WC run on PdAuNiIn in Pmmm finished: average DOS within approximately ±0.2 eV of the Fermi level = 0.274 states/eV per atom, ⟨vF⟩ = 4.118 10⁵ m/s